1. gaseous MoF5(OH)⁺, doublet, cation of: pentafluoro(hydroxo)molybdenum: ωB97X-D3(BJ) θ_max(F–Mo–O) 179 deg